We ran r²SCAN on tetragonal LiBH4 (P4_2/nmc, #137) and found that its calculated density is 0.78 g/cm3, its E_hull (compound itself excluded from the hull) is 31 meV/atom and its cohesion energy is 3.19 eV atom⁻¹. Experiment gives LiBH4 (phase not stated) a density of 0.66 g/cm³ (298 K, orthorhombic). We ran r²SCAN+U on cubic Cu4VCl7 (F-43m, #216) and found that its calculated density is 3.29 g/cm3, its E_hull (compound itself excluded from the hull) is 36 meV/atom and its D(E_F) is 0.81 per eV per atom. We ran r²SCAN on orthorhombic Sr2CuTcO5 (Pmmm, #47) and found that its calculated density is 5.84 g/cm3, its E_hull (compound itself excluded from the hull) is 51 meV/atom, its cohesion energy is 5.26 eV atom⁻¹ and its D(E_F) is 0.12 per eV per atom. We ran GGA-PBE on HgO (Pnma) and found that its calculated density is 9.60 g/cm3, its E_hull (compound itself excluded from the hull) is -316 meV/atom and its cohesion energy is 1.96 eV atom⁻¹. As measured, HgO (Pnma) has a density of 11.23 g/cm³ (montroydite, specific gravity) and a cohesive energy of 400 kJ/mol (heats of formation). When vacancy-ordered double perovskite Rb2PtBr6 (Fm-3m, #225) is calculated with r²SCAN+rVV10, the calculated density is 5.08 g/cm3, the E_hull (compound itself excluded from the hull) is -129 meV/atom and the cohesion energy is 3.04 eV atom⁻¹. When rhombohedral CuTaS2 (R3m, #160) is calculated with r²SCAN, the calculated density is 7.87 g/cm3 and the cohesion energy is 5.27 eV atom⁻¹. We ran r²SCAN on Heusler YCu2In (Fm-3m, #225) and found that its calculated density is 7.66 g/cm3, its E_hull (compound itself excluded from the hull) is 42 meV/atom, its cohesion energy is 3.94 eV atom⁻¹ and its D(E_F) is 0.33 per eV per atom. We ran r²SCAN on orthorhombic TiFe2Si2 (Pbcm, #57) and found that its calculated density is 5.80 g/cm3, its E_hull (compound itself excluded from the hull) is -9 meV/atom, its cohesion energy is 5.18 eV atom⁻¹ and its D(E_F) is 0.53 per eV per atom. When hexagonal Mn(OH)Cl (P6_3mc, #186) is calculated with r²SCAN+U+rVV10, the calculated density is 3.33 g/cm3 and the E_hull (compound itself excluded from the hull) is 6 meV/atom. We ran r²SCAN+rVV10 on orthorhombic CsSr2Cl5 (Imm2, #44) and found that its calculated density is 2.99 g/cm3, its E_hull (compound itself excluded from the hull) is 73 meV/atom and its cohesion energy is 4.14 eV atom⁻¹. When cubic KMnCl3 (Pm-3m, #221) is calculated with r²SCAN+U, the calculated density is 2.62 g/cm3. As measured, KMnCl3 (tetragonal perovskite) has a density of 2.67 g/cm³ (flotation in toluene). When monoclinic LiAgMn2O5 (C2/m, #12) is calculated with r²SCAN+U, the calculated density is 4.74 g/cm3. When trigonal SrCdHf2S6 (P-31m, #162) is calculated with r²SCAN+rVV10, the calculated density is 5.05 g/cm3, the E_hull (compound itself excluded from the hull) is 49 meV/atom and the cohesion energy is 5.22 eV atom⁻¹. When orthorhombic CsAuTe (Pmma, #51) is calculated with r²SCAN+rVV10, the calculated density is 6.51 g/cm3, the E_hull (compound itself excluded from the hull) is -56 meV/atom and the cohesion energy is 3.16 eV atom⁻¹. We ran r²SCAN on TcNi6Ga (P4/mmm) and found that its calculated density is 9.60 g/cm3, its E_hull (compound itself excluded from the hull) is 60 meV/atom, its cohesion energy is 4.73 eV atom⁻¹ and its D(E_F) is 0.72 per eV per atom. When Gd3Pd2P4 (R-3m) is calculated with r²SCAN, the calculated density is 7.30 g/cm3, the E_hull (compound itself excluded from the hull) is 11 meV/atom, the cohesion energy is 5.11 eV atom⁻¹ and the D(E_F) is 0.19 per eV per atom. We ran r²SCAN on orthorhombic CaLaRu2Rh2 (Imm2, #44) and found that its calculated density is 8.85 g/cm3, its E_hull (compound itself excluded from the hull) is 89 meV/atom, its cohesion energy is 5.22 eV atom⁻¹ and its D(E_F) is 0.90 per eV per atom. When 24R-SiC is calculated with GGA-PBE, the calculated density is 3.17 g/cm3, the E_hull (compound itself excluded from the hull) is -204 meV/atom and the cohesion energy is 6.41 eV atom⁻¹. When SiC (phase not stated) is measured, the density is 3.2 g/cm³ (fibre) and the cohesive energy is 6.34 eV per atom. When trigonal K3Bi2Br9 (P321, #150) is calculated with r²SCAN+rVV10, the calculated density is 4.02 g/cm3, the E_hull (compound itself excluded from the hull) is 55 meV/atom and the cohesion energy is 2.82 eV atom⁻¹. We ran PBE+U on hexagonal LiVCl3 (P6_322, #182) and found that its calculated density is 2.58 g/cm3. When hexagonal YMnGe (P6_3/mmc, #194) is calculated with r²SCAN, the calculated density is 5.97 g/cm3, the cohesion energy is 4.33 eV atom⁻¹ and the D(E_F) is 0.596 per eV per atom. We ran r²SCAN on NiZrS2 (P3m1) and found that its calculated density is 5.23 g/cm3, its E_hull (compound itself excluded from the hull) is -6 meV/atom and its cohesion energy is 5.44 eV atom⁻¹. We ran r²SCAN on cubic Mg2CoH6 (Fm-3m, #225) and found that its calculated density is 2.95 g/cm3, its cohesion energy is 2.70 eV atom⁻¹ and its D(E_F) is 0.12 per eV per atom. When rhombohedral Ra2NiCoO6 (R-3m, #166) is calculated with r²SCAN, the calculated density is 8.33 g/cm3, the E_hull (compound itself excluded from the hull) is 112 meV/atom, the cohesion energy is 4.77 eV atom⁻¹ and the D(E_F) is 0.12 per eV per atom. When CaFe2PdO5 (P4/mbm) is calculated with r²SCAN, the calculated density is 5.49 g/cm3, the E_hull (compound itself excluded from the hull) is 136 meV/atom and the cohesion energy is 5.00 eV atom⁻¹. When hexagonal Cs2NaMoF6 (P-6m2, #187) is calculated with r²SCAN, the calculated density is 4.56 g/cm3, the E_hull (compound itself excluded from the hull) is 87 meV/atom and the cohesion energy is 4.20 eV atom⁻¹. When orthorhombic LaNi5P3 (Cmcm, #63) is calculated with r²SCAN, the calculated density is 7.25 g/cm3, the cohesion energy is 5.01 eV atom⁻¹ and the D(E_F) is 0.64 per eV per atom. When rhombohedral Mn3O(CN2)2 (R-3m, #166) is calculated with r²SCAN, the calculated density is 3.91 g/cm3, the E_hull (compound itself excluded from the hull) is 25 meV/atom and the cohesion energy is 5.31 eV atom⁻¹. When cubic MgCl2 (Pa-3, #205) is calculated with r²SCAN+rVV10, the calculated density is 2.63 g/cm3 and the cohesion energy is 3.61 eV atom⁻¹. Experimentally, MgCl2 (R-3m) has a cohesive energy of 247.4 kcal/mol (298 K). Experimentally, MgCl2 (hexagonal, R-3m) has a density of 2320 kg/m³ (298 K). We ran GGA-PBE on rhombohedral CsBiF6 (R-3, #148) and found that its calculated density is 4.43 g/cm3, its E_hull (compound itself excluded from the hull) is -225 meV/atom and its cohesion energy is 3.51 eV atom⁻¹. We ran r²SCAN+rVV10 on orthorhombic NaFeWO5 (P2_12_12_1, #19) and found that its calculated density is 5.35 g/cm3 and its cohesion energy is 5.65 eV atom⁻¹. When monoclinic WO2Cl2 (Cc, #9) is calculated with r²SCAN+rVV10, the calculated density is 4.62 g/cm3, the E_hull (compound itself excluded from the hull) is -18 meV/atom and the cohesion energy is 5.16 eV atom⁻¹. When WO2Cl2 (Immm) is measured, the density is 4.586 g/cm³.